First-principles data

compound  symmetry  case  method  remark  result
CaZn11  I41/amd  Ag substituting for Zn (site 1 of 3), 1 in 22  r2SCAN+D4  -  DOS near EF (about ±0.4 eV) 0.191 states/eV per atom
La₂AsSe  P4/mmm, tetragonal  S_Se defect, 1-in-8 replacement  HSEsol  -  DOS near EF (about ±0.4 eV) 0.299 states/eV per atom
La₃Rh₂  R3̄, rhombohedral  Hf_La defect (4-fold site), 1-in-18 replacement  mBEEF  -  DOS near EF (about ±0.4 eV) 0.808 states/eV per atom
Y2ZrZn3  P-3m1  neutral Zr-on-Zn antisite (8-fold site), 36-atom cell  BEEF-vdW  -  DOS near EF (about ±0.4 eV) 0.932 states/eV per atom
WOF₃  -  Ta_W defect in a sheet, 1-in-4 replacement  PBEsol  -  DOS near EF (about ±0.4 eV) 0.397 states/eV per atom
MgCo  Fd3̄m, cubic  v_Co× defect (site 2 of 2), 24-atom supercell  EV93  -  DOS near EF (about ±0.4 eV) 0.875 states/eV per atom; spin polarization near the Fermi level -49.87 %; total magnetic moment per cell 15.54 μB; largest atomic spin magnetic moment 1.685 μB
SrRu₂IrGa₄  R3̄m, rhombohedral  Ru_Sr× defect, 32-atom supercell  r²SCAN  -  DOS near EF (about ±0.4 eV) 0.586 states/eV per atom
Ti₂AlC MAX phase  P6₃/mmc, hexagonal  -  HSE06  -  DOS near EF (about ±0.4 eV) 0.270 states/eV per atom
AcMnOTe₂  C2/m, monoclinic  v_O× defect, 30-atom supercell  PBEsol  not the ground state  DOS near EF (about ±0.4 eV) 0.386 states/eV per atom; spin polarization near the Fermi level 8.77 %; total magnetic moment per cell 24.66 μB; largest atomic spin magnetic moment 3.826 μB
Al₅Se₈  F4̄3m, cubic  -  PBEsol  -  DOS near EF (about ±0.4 eV) 0.437 states/eV per atom
PdGaF₆  P1̄, triclinic  v_Ga× defect, 32-atom supercell  HSE06  -  DOS near EF (about ±0.4 eV) 0.140 states/eV per atom
Mg₁₄AgIn  P4/mmm, tetragonal  Nᵢ× defect, 32-atom supercell  HSE06  -  DOS near EF (about ±0.4 eV) 0.352 states/eV per atom
americium(IV) oxide  Fm3̄m, cubic  -  PBEsol  doubtful  DOS near EF (about ±0.4 eV) 0.901 states/eV per atom; spin polarization near the Fermi level 100 %
IrCo₄Cu₃Al₈  Pmm2, orthorhombic  -  LDA  -  DOS near EF (about ±0.4 eV) 0.411 states/eV per atom; largest atomic spin magnetic moment 0.004 μB
PuS  Fm-3m  -  LDA  -  DOS near EF (about ±0.4 eV) 2.792 states/eV per atom; spin polarization near the Fermi level 85.81 %; largest atomic spin magnetic moment 4.764 μB
Pd₄Si  Fdd2, orthorhombic  Ge_Si defect, x_Ge = 25%  r2SCAN+D3(BJ)-ATM  -  DOS near EF (about ±0.4 eV) 0.428 states/eV per atom
ordered Fe₅Ga₀.₅Al₂.₅  C2, monoclinic  Al_Fe× defect (14-fold site), 32-atom supercell  HSE06  -  DOS near EF (about ±0.4 eV) 0.324 states/eV per atom; spin polarization near the Fermi level -35.58 %; total magnetic moment per cell 47.09 μB; largest atomic spin magnetic moment 2.938 μB
Ba₄La₃YTe₈  R3̄m, rhombohedral  v_Ba× defect (site 2 of 2), 32-atom supercell  HSE06  -  DOS near EF (about ±0.4 eV) 0.370 states/eV per atom
ordered SrGa₁.₅Al₂.₅  C222, orthorhombic  -  PBEsol  -  DOS near EF (about ±0.4 eV) 0.277 states/eV per atom
SrSi2  R-3m  Ba substituting for Sr, 1 in 8  OFR2  -  DOS near EF (about ±0.4 eV) 0.186 states/eV per atom
Zr₃O  P6₃22, hexagonal  -  vdW-DF2  -  DOS near EF (about ±0.4 eV) 0.725 states/eV per atom
Ta7VCr2Rh2  Cm  -  PBEsol  -  DOS near EF (about ±0.4 eV) 0.713 states/eV per atom; Voigt–Reuss–Hill shear modulus 81.50 GPa; Young's modulus (Voigt–Reuss–Hill average) 219.2 GPa; ω_max(Γ) of the simulation cell 268.4 cm^-1; mixing energy relative to V₄CrRh and Ta₄CrRh in the Cmmm structure 23.47 meV/atom; Poisson's ratio νH in the Hill approximation 0.345
MgTaNi2  P4/mmm  Ti substituting for Ta, 1 in 8  r²SCAN  -  DOS near EF (about ±0.4 eV) 0.616 states/eV per atom
PtNb₂Te₆  C2/m, monoclinic  -  r2SCAN+rVV10  -  DOS near EF (about ±0.4 eV) 0.271 states/eV per atom
Al₂Mo₄W  R3m, rhombohedral  -  LDA  -  DOS near EF (about ±0.4 eV) 0.822 states/eV per atom
Nb₄N₅  I4/m, tetragonal  Na_Nb defect, x_Na = 25%  r²SCAN  -  DOS near EF (about ±0.4 eV) 0.162 states/eV per atom
dihafnium silicide  I4/mcm, tetragonal  W_Si defect, 1-in-8 replacement  PBEsol  -  DOS near EF (about ±0.4 eV) 0.659 states/eV per atom
Ti₄Nb₃Pd  Pmmm, orthorhombic  Pd_Nb× defect (site 1 of 2), 32-atom supercell  HSE06  -  DOS near EF (about ±0.4 eV) 1.065 states/eV per atom
Ta₃NbC₂N₂  P3m1, trigonal  v_Nb× defect, 32-atom supercell  mBEEF  -  DOS near EF (about ±0.4 eV) 0.468 states/eV per atom
Sr3Au4Cu2  C2/m  Zn substituting for Cu, 1 in 6  BEEF-vdW  -  DOS near EF (about ±0.4 eV) 0.401 states/eV per atom
Sc₄As₃Te  Cmmm, orthorhombic  Zr_Sc defect (next to 5 As and 1 Te), 1-in-16 replacement  HSE06  -  DOS near EF (about ±0.4 eV) 0.261 states/eV per atom
Ca₂YCu₉  C2/m, monoclinic  v_Cu× defect (site 2 of 3), 36-atom supercell  PBEsol  -  DOS near EF (about ±0.4 eV) 0.527 states/eV per atom